DFT results

PET-OMAD-S (machine-learned potential) run on Li3Ge (space group Fm-3m) finished: bulk modulus = 34 GPa